Computed values

According to DFT-LDA, CuIn in No. 166 (remark: doubtful: it includes the strain energy of another functional's geometry) has an E_f of 0.18 eV atom⁻¹. According to r2SCAN meta-GGA, K3CuCr2O8 in No. 164 (remark: doubtful: it includes the strain energy of another functional's geometry) has an E_f of -1.91 eV atom⁻¹. At the DFT-LDA level, SnO in No. 64 (remark: doubtful: it includes the strain energy of another functional's geometry) shows an E_f of -1.44 eV atom⁻¹. Measurements on SnO (tetragonal, P4/nmm) find a formation enthalpy of -286 kJ/mol, or -1.48 eV/atom. At the DFT (PBEsol) level, LaYAl2O6 in Pm (remark: doubtful: it includes the strain energy of another functional's geometry) shows an E_f of -3.25 eV atom⁻¹. At the DFT-LDA level, GaVO4 in No. 65 (remark: doubtful: it includes the strain energy of another functional's geometry) shows an E_f of -2.33 eV atom⁻¹. At the MACE-MPA-0 (machine-learned potential) level, AlB5N6 in No. 187 (remark: doubtful: it includes the strain energy of another functional's geometry) shows an E_f of -0.81 eV atom⁻¹. According to DFT-LDA, CdNi2O4 in Fd-3m (remark: doubtful: it includes the strain energy of another functional's geometry) has an E_f of -1.17 eV atom⁻¹. According to r2SCAN meta-GGA, InPtAgGa in F-43m (remark: doubtful: it includes the strain energy of another functional's geometry) has an E_f of -0.05 eV atom⁻¹.